Simulation summary

## wurtzite Ga<sub>0.67</sub>Sc<sub>0.33</sub>N(0001) sandwiched between short-circuited Hf(0001) electrodes, single-domain film 8 cation planes thick, less abundant cation ordered in zigzag chains, hexagonal close-packed hafnium strained to match the film
LDA on r2SCAN+rVV10 geometries results
remark: the same calculation in r2SCAN+rVV10 missed its lab check; an interface reacted; rough, as the potential in the film isn't linear; includes any change in the interface's bonding
Δφ<sub>Bn</sub> on switching P from pointing toward the electrode to pointing away from it: -0.36 eV

## short-circuited Ru(0001)/Hf<sub>0.5</sub>Zr<sub>0.5</sub>O<sub>2</sub>(111)/Ru(0001) capacitor with a polar Pca2_1 film, 6 cation planes thick, ordered alloy, hcp Ru strained to fit the film, abrupt single-domain model, polarization counted from cubic fluorite, with Sc in place of all the outermost cations and 1/2 O removed for each outermost cation at its top interface, at the top electrode
r2SCAN+rVV10 results
remark: this method missed its lab check; includes any change in the interface's bonding
Δφ<sub>Bn</sub> on switching P from pointing toward the electrode to pointing away from it: 0.06 eV
eff. screening length: 0.008 angstrom

## short-circuited RuO<sub>2</sub>(100)/Hf<sub>0.5</sub>Zr<sub>0.5</sub>O<sub>2</sub>(001)/RuO<sub>2</sub>(100) capacitor with a polar Pca2_1 film and O-terminated electrodes, 8 cation planes thick, ordered alloy, rutile RuO2 strained to fit the film, abrupt single-domain model, polarization counted from cubic fluorite, with 1/2 N added for each outermost cation at its top interface, at the top electrode
PBEsol with a finer k-mesh on r2SCAN+rVV10 geometries results
remark: the same calculation in r2SCAN+rVV10 missed its lab check; sensitive to spin; includes any change in the interface's bonding
Δφ<sub>Bn</sub> on switching P from pointing toward the electrode to pointing away from it: 0.02 eV

## short-circuited Mo(110)/Hf<sub>0.5</sub>Zr<sub>0.5</sub>O<sub>2</sub>(001)/Mo(110) capacitor with a polar Pca2_1 film, 8-cation-plane ordered alloy film, ε<sub>biaxial</sub> = +1%, Mo (bcc) strained to match, abrupt contacts, single-domain state, P vs. cubic fluorite
LDA on r2SCAN+rVV10 geometries results
remark: the same calculation in r2SCAN+rVV10 missed its lab check; includes any change in the interface's bonding
Δφ<sub>Bn</sub> on switching P from pointing toward the electrode to pointing away from it: 0.17 eV

## short-circuited W(110)/HfO<sub>2</sub>(001)/W(110) capacitor with a polar Pca2_1 film, 8 cation planes thick, bcc W strained to fit the film, abrupt single-domain model, polarization counted from cubic fluorite, with 1/2 O added for each outermost cation at its top interface, at the top electrode
LDA on r2SCAN+rVV10 geometries results
remark: the same calculation in r2SCAN+rVV10 missed its lab check; includes any change in the interface's bonding
Δφ<sub>Bn</sub> on switching P from pointing toward the electrode to pointing away from it: -0.14 eV

## wurtzite ZnO(0001) capacitor with N-terminated MoN(0001) electrodes under short-circuit boundary conditions, 8 cation planes in the film, lattice mismatch taken up by straining the NiAs-type MoN, sharp-interface monodomain model
PBEsol on r2SCAN+rVV10 geometries results
remark: the same calculation in r2SCAN+rVV10 missed its lab check; an electrode reconstructed; carriers spilled into the film in r2SCAN+rVV10, so barriers and fields reflect a pinned band edge, not the interface; includes any change in the interface's bonding
Δφ<sub>Bn</sub> on switching P from pointing toward the electrode to pointing away from it: 0.51 eV

## short-circuited TaN(111)/Hf<sub>0.5</sub>Zr<sub>0.5</sub>O<sub>2</sub>(001)/TaN(111) capacitor with a polar Pca2_1 film and Ta-terminated electrodes, 8 cation planes thick, ordered alloy, rock-salt TaN strained to fit the film, abrupt single-domain model, polarization counted from cubic fluorite, with 1/2 O removed for each outermost cation at its top interface, at the bottom electrode
r2SCAN+rVV10 results
remark: this method missed its lab check; an electrode reconstructed; includes any change in the interface's bonding
Δφ<sub>Bn</sub> on switching P from pointing toward the electrode to pointing away from it: -0.87 eV
eff. screening length: -0.071 angstrom

## short-circuited TiN(111)/ZrO<sub>2</sub>(001)/TiN(111) capacitor with a polar Pca2_1 film and Ti-terminated electrodes, 8 cation planes thick, rock-salt TiN strained to fit the film, abrupt single-domain model, polarization counted from cubic fluorite, with 1 O removed for each outermost cation at its top interface, at the bottom electrode
TASK on r2SCAN+rVV10 geometries results
remark: the same calculation in r2SCAN+rVV10 missed its lab check; a band edge is near the Fermi level in r2SCAN+rVV10, so carriers may spill into the film; electrons in the film probably pin an interface's barrier; includes any change in the interface's bonding
Δφ<sub>Bn</sub> on switching P from pointing toward the electrode to pointing away from it: 0.75 eV

## capacitor at V = 0 (film: wurtzite Al<sub>0.67</sub>Sc<sub>0.33</sub>N (0001), both electrodes: TiN (111) with Ti termination), 8 cation planes thick, ordered alloy with zigzag chains of the rarer cation, rock-salt TiN strained to fit the film, abrupt single-domain model, with 1 N removed and 1 O added for each outermost cation at its top interface, at the bottom electrode
PBEsol with a finer k-mesh on r2SCAN+rVV10 geometries results
remark: the same calculation in r2SCAN+rVV10 missed its lab check; the electrode is strained by up to 5.6%; a band edge is near the Fermi level in r2SCAN+rVV10, so carriers may spill into the film; includes any change in the interface's bonding
Δφ<sub>Bn</sub> on switching P from pointing toward the electrode to pointing away from it: -1.18 eV

## wurtzite Al<sub>0.67</sub>Sc<sub>0.33</sub>N(0001) film sandwiched between two W(110) electrodes under short-circuit boundary conditions, 8 cation planes thick, ordered alloy with zigzag chains of the rarer cation, bcc W strained to fit the film, abrupt single-domain model, with 2/3 N added for each outermost cation at its top interface, at the bottom electrode
RPBE on r2SCAN+rVV10 geometries results
remark: the same calculation in r2SCAN+rVV10 missed its lab check; an electrode reconstructed; includes any change in the interface's bonding
Δφ<sub>Bn</sub> on switching P from pointing toward the electrode to pointing away from it: -0.47 eV

## short-circuited TiN(111)/Hf<sub>0.5</sub>Zr<sub>0.5</sub>O<sub>2</sub>(001)/TiN(111) capacitor with a polar Pca2_1 film and Ti-terminated electrodes, 8 cation planes thick, ordered alloy, rock-salt TiN strained to fit the film, abrupt single-domain model, polarization counted from cubic fluorite, with 1/2 O removed for each outermost cation at its top interface, at the top electrode
spin-polarized r2SCAN+rVV10 on geometries relaxed without spin results
remark: the same calculation in r2SCAN+rVV10 missed its lab check; includes any change in the interface's bonding
Δφ<sub>Bn</sub> on switching P from pointing toward the electrode to pointing away from it: 0.64 eV

## a shorted capacitor of wurtzite Al0.67Sc0.33N (0001) on Pt(111) and under W(110), 8 cation planes thick, ordered alloy with zigzag chains of the rarer cation, fcc Pt and bcc W strained to fit the film, abrupt single-domain model, at the bottom electrode
PBEsol on r2SCAN+rVV10 geometries results
remark: the same calculation in r2SCAN+rVV10 missed its lab check; an electrode reconstructed; includes any change in the interface's bonding
Δφ<sub>Bn</sub> on switching P from pointing toward the electrode to pointing away from it: -0.40 eV

## capacitor at V = 0 (film: wurtzite ZnO (0001), both electrodes: ZrN (111) with N termination), film: 8 cation layers, single domain, electrodes: cubic (B1) ZrN strained to film, interfaces: abrupt
RPBE on r2SCAN+rVV10 geometries results
remark: the same calculation in r2SCAN+rVV10 missed its lab check; carriers spilled into the film in r2SCAN+rVV10, so barriers and fields reflect a pinned band edge, not the interface; includes any change in the interface's bonding
Δφ<sub>Bn</sub> on switching P from pointing toward the electrode to pointing away from it: 1.23 eV

## Hf<sub>0.5</sub>Zr<sub>0.5</sub>O<sub>2</sub>(001) thin-film capacitor (polar Pca2_1 phase) with ZrN(001) electrodes at zero bias (short circuit), cation-ordered monodomain film of 8 cation layers, rocksalt ZrN electrodes strained to the film lattice, sharp interfaces, P relative to cubic fluorite
TASK on r2SCAN+rVV10 geometries results
remark: the same calculation in r2SCAN+rVV10 missed its lab check; includes any change in the interface's bonding
Δφ<sub>Bn</sub> on switching P from pointing toward the electrode to pointing away from it: 0.01 eV

## a shorted capacitor of wurtzite AlN (0001) between Pt(111) electrodes, 8 cation planes thick, fcc Pt strained to fit the film, abrupt single-domain model, with 1 N added for each outermost cation at its top interface, at the bottom electrode
PBEsol with a finer k-mesh on r2SCAN+rVV10 geometries results
remark: the same calculation in r2SCAN+rVV10 missed its lab check; an electrode reconstructed; includes any change in the interface's bonding
Δφ<sub>Bn</sub> on switching P from pointing toward the electrode to pointing away from it: -0.11 eV

## short-circuited WSi<sub>2</sub>/o-Hf<sub>0.5</sub>Zr<sub>0.5</sub>O<sub>2</sub>/WSi<sub>2</sub> heterostructure (polar Pca2_1 phase, Si-terminated electrodes, all layers (001)-oriented), 8 cation planes thick, ordered alloy, tetragonal WSi2 strained to fit the film, abrupt single-domain model, polarization counted from cubic fluorite
PBEsol with a finer k-mesh on r2SCAN+rVV10 geometries results
remark: the same calculation in r2SCAN+rVV10 missed its lab check; includes any change in the interface's bonding
Δφ<sub>Bn</sub> on switching P from pointing toward the electrode to pointing away from it: -0.79 eV

## a shorted capacitor of wurtzite ZnO (0001) between Co(0001) electrodes, 8 cation planes thick, hcp Co strained to fit the film, abrupt single-domain model
LDA on r2SCAN+rVV10 geometries results
remark: the same calculation in r2SCAN+rVV10 missed its lab check; an electrode reconstructed; carriers spilled into the film in r2SCAN+rVV10, so barriers and fields reflect a pinned band edge, not the interface; includes any change in the interface's bonding
Δφ<sub>Bn</sub> on switching P from pointing toward the electrode to pointing away from it: -0.72 eV

## NiAl(001)/PbZr<sub>0.5</sub>Ti<sub>0.5</sub>O<sub>3</sub>(001)/NiAl(001) capacitor (P4mm film, Ni-terminated electrodes) under short-circuit boundary conditions, 16 cation planes thick, ending in (Zr,Ti)O2 below and PbO above, ordered alloy, CsCl-type NiAl strained to fit the film, abrupt single-domain model, at the bottom electrode
spin-polarized r2SCAN+rVV10 on geometries relaxed without spin results
remark: the same calculation in r2SCAN+rVV10 missed its lab check; carriers spilled into the film in r2SCAN+rVV10, so barriers and fields reflect a pinned band edge, not the interface; includes any change in the interface's bonding
Δφ<sub>Bn</sub> on switching P from pointing toward the electrode to pointing away from it: 1.52 eV

## Hf<sub>0.5</sub>Zr<sub>0.5</sub>O<sub>2</sub>(001) thin-film capacitor (polar Pca2_1 phase) with NbN(001) electrodes at zero bias (short circuit), cation-ordered monodomain film of 8 cation layers, rocksalt NbN electrodes strained to the film lattice, sharp interfaces, P relative to cubic fluorite
PBEsol on r2SCAN+rVV10 geometries results
remark: the same calculation in r2SCAN+rVV10 missed its lab check; the electrode is strained by up to 6.6%; includes any change in the interface's bonding
Δφ<sub>Bn</sub> on switching P from pointing toward the electrode to pointing away from it: 1.10 eV

## shorted capacitor of wurtzite Al0.67Sc0.33N (0001) on Ti-ended TiN(111) and under W(110), 8 cation planes thick, ordered alloy with zigzag chains of the rarer cation, rock-salt TiN and bcc W strained to fit the film, abrupt single-domain model, at the bottom electrode
r2SCAN+rVV10 results
remark: this method missed its lab check; the bottom electrode is strained by up to 5.6%; includes any change in the interface's bonding
Δφ<sub>Bn</sub> on switching P from pointing toward the electrode to pointing away from it: -1.13 eV
eff. screening length: -0.044 angstrom

## short-circuited TiN(111)/HfO<sub>2</sub>(001)/TiN(111) capacitor with a polar Pca2_1 film and Ti-terminated electrodes, 8 cation planes thick, rock-salt TiN strained to fit the film, abrupt single-domain model, polarization counted from cubic fluorite, with 1/2 O removed and 1/2 N added for each outermost cation at its top interface, at the top electrode
TASK on r2SCAN+rVV10 geometries results
remark: the same calculation in r2SCAN+rVV10 missed its lab check; a band edge is near the Fermi level in r2SCAN+rVV10, so carriers may spill into the film; electrons in the film probably pin an interface's barrier; includes any change in the interface's bonding
Δφ<sub>Bn</sub> on switching P from pointing toward the electrode to pointing away from it: 1.68 eV

## short-circuited Zr(0001)/Hf<sub>0.5</sub>Zr<sub>0.5</sub>O<sub>2</sub>(001)/Zr(0001) capacitor with a polar Pca2_1 film, film thickness 8 cation planes, ordered cation arrangement, misfit strain taken up by hcp Zr, sharp interfaces, no domain walls, P measured from cubic fluorite
PBEsol on r2SCAN+rVV10 geometries results
remark: the same calculation in r2SCAN+rVV10 missed its lab check; the electrode is strained by up to 6.6%; an electrode reconstructed; includes any change in the interface's bonding
Δφ<sub>Bn</sub> on switching P from pointing toward the electrode to pointing away from it: -0.58 eV

## a shorted capacitor of wurtzite Al0.67Sc0.33N (0001) between Pt(111) electrodes, 8 cation planes thick, ordered alloy with zigzag chains of the rarer cation, fcc Pt strained to fit the film, abrupt single-domain model, with 1 N removed and 1 O added for each outermost cation at its top interface, at the bottom electrode
LDA on r2SCAN+rVV10 geometries results
remark: the same calculation in r2SCAN+rVV10 missed its lab check; a band edge is near the Fermi level in r2SCAN+rVV10, so carriers may spill into the film; includes any change in the interface's bonding
Δφ<sub>Bn</sub> on switching P from pointing toward the electrode to pointing away from it: -0.57 eV

## short-circuited Ru(0001)/ZrO<sub>2</sub>(111)/Ru(0001) capacitor with a polar Pca2_1 film, 6 cation planes thick, hcp Ru strained to fit the film, abrupt single-domain model, polarization counted from cubic fluorite, with 1 O added for each outermost cation at its top interface, at the top electrode
PBEsol on r2SCAN+rVV10 geometries results
remark: the same calculation in r2SCAN+rVV10 missed its lab check; includes any change in the interface's bonding
Δφ<sub>Bn</sub> on switching P from pointing toward the electrode to pointing away from it: 0.28 eV